Zr4TiIn3(100) slab (I4/mmm, tetragonal), 6.5 Å thick film by DFT-HSE06 → N(E) within ~0.2 eV of E_F 0.897 states/eV per atom
Ni2Sn3(0001) slab (P6_3/mmc, hexagonal), 18.5 Å thick film by DFT-PBEsol → workfunction 3.99 eV
BaGaSbF (P4/nmm, tetragonal) by DFT-HSE06 (remark: doubtful: it includes the strain energy of another functional's geometry) → enthalpy of formation -1.83 eV/atom
IrPTe (Pbca, orthorhombic), Sn_{P}, substitution level 1/8 by DFT-HSE06 → computed widest band gap in the vicinity of the Fermi level 1.109 eV, computed electronic gap between occupied and empty levels 0.000 eV
NbMo15 (Pm-3m, cubic), neutral Va_{Mo} (site 2 of 4), 32-atom supercell by DFT-HSE06 → N(E) within ~0.4 eV of E_F 0.471 states/eV per atom
Ga6P4AsSb (P3m1, trigonal), Te_{P} (site 4 of 4), substitution level 1/16 by DFT-HSE06 (remark: doubtful) → computed widest band gap in the vicinity of the Fermi level 0.317 eV
YRhF6 (R-3, rhombohedral) by r2SCAN0 → computed widest band gap in the vicinity of the Fermi level 5.721 eV, computed electronic gap between occupied and empty levels 5.721 eV
Cd2OTe(110) slab (I-42d, tetragonal), 4.1 Å thick film by DFT-HSE06 → computed band gap E_g 2.85 eV
YIr4Ga6 (I-42m), (001) surface, 9.2 Å film by DFT-r2SCAN → surface energy σ 1.74 J/m2
HgZn4STe4(100) slab (Imm2, orthorhombic), 8.5 Å thick film by SOGGA → computed lowest direct bandgap 1.543 eV
ThIrBi, film, in (110) orientation,, ≈7 Å thick, Th → Sc substitution at the outermost Th sites by mBEEF → N(E) within ~0.2 eV of E_F 0.915 states/eV per atom
AlPS4 (C2/m, monoclinic) by HSE06+D3 → computed lowest direct bandgap 3.367 eV
Nb2W2S5Se3 (Pm, monoclinic), Sb_{Se} (site 1 of 3), substitution level 1/6 by rev-vdW-DF2 (remark: doubtful: it includes the strain energy of another functional's geometry) → substitutional energy 1.96 eV
Ti3Pd5 (P4/mmm, tetragonal), Cr_{Ti} (next to 10 Pd and 4 Ti), substitution level 1/12 by DFT-PBEsol (remark: doubtful) → net spin magnetisation per cell 2.347 μB
Au5In5Sn2Bi3 (R3m, rhombohedral) by r2SCAN+SOC → enthalpy of formation -0.12 eV/atom
LaRuNAs(100) slab (P4/nmm, tetragonal), 8.1 Å thick film by DFT-r2SCAN → N(E) within ~0.2 eV of E_F 0.316 states/eV per atom
TiSe2S (P2_1/m, monoclinic) by GFN1-xTB (tight binding) → atomic volume 17.6 A^3/atom
Y5Ir3 (P63/mcm) by r2SCAN+SOC → N(E) within ~0.4 eV of E_F 0.661 states/eV per atom
Ti6NO(10-11) slab (P-31c, trigonal), 8.0 Å thick film by BEEF-vdW → N(E) within ~0.2 eV of E_F 1.042 states/eV per atom
Ti2MoWAg6Al6 (Fmmm) by PET-OMAD-S (machine-learned potential) → speed of sound (shear waves, polycrystal) 2.147 km s⁻¹, elastic Debye temperature θ_D 286.5 K
TaNbGe (Pnma, orthorhombic) by HSE03 → computed band gap E_g 0.00 eV
zinc-blende GaSb, Te_{Sb}, substitution level 1/16 by PET-OMat-S (machine-learned potential) → substitutional energy -0.12 eV
Mg2AgInSe4(010) slab (Cm, monoclinic), 4.3 Å thick film by DFT-PBEsol → surface energy σ 0.35 J/m2
Pt9CuSn2 (P4/mmm), Ag substituting for Pt (site 4 of 4), 1 in 18 by DFT-HSE06 → N(E) within ~0.4 eV of E_F 0.503 states/eV per atom
Sc2In3GaN6 (C2/m), neutral Ga-on-Sc antisite, 36-atom cell by DFT-r2SCAN (remark: doubtful: the cells may differ in a second way, such as a distortion that only some of them made, so their differences needn't come from the stated change) → computed widest band gap in the vicinity of the Fermi level 0.991 eV, computed electronic gap between occupied and empty levels 0.991 eV
YGa2Sb (P4/mmm, tetragonal), neutral Va_{Y}, 32-atom supercell by DFT-r2SCAN → mean outward displacement of first-shell atoms from the defect site -0.154 Å, maximum atomic displacement in the host lattice 0.171 Å
Ca3Mg4Ge4 (C2/m), neutral Ca vacancy (13-fold site), 33-atom cell, from the pure elements by MS0 (remark: doubtful: it includes the strain energy of another functional's geometry) → defect formation enthalpy ΔH_f 1.91 eV
Al5PSb4(11-20) slab (R3m, rhombohedral), 4.3 Å thick film by N12 → EA 3.40 eV
PbCd3S4 (Cm, monoclinic), N_{S} (next to 3 Cd), substitution level 1/16 by DFT-PBEsol → substitutional energy 3.05 eV
Ba2NiBiO6 (Fm-3m, cubic), Mn_{Ni}, substitution level 1/4 by DFT-r2SCAN → cell length a 8.181 Å, avg. dopant–NN distance (6 neighbors) 1.929 Å, ΔV_atom/V_atom 0.524 %
FeBiO4 (Cmmm, orthorhombic), neutral Va_{O} (4-fold site), 24-atom supercell by DFT (LDA) → N(E) within ~0.4 eV of E_F 0.314 states/eV per atom, spin polarization P close to the Fermi level 5.04 %, highest spin moment of any atom 3.914 μB
Na2CdGeO4 (I-4, tetragonal) by mBEEF → hole conductivity effective mass (directional harmonic mean) 3.090 m₀